First-principles data

crystal, symmetry, method, mean bond length at the P site for 2-fold coordination [Å]
In2B2AsP3, #42, DFT (PBE), 2.077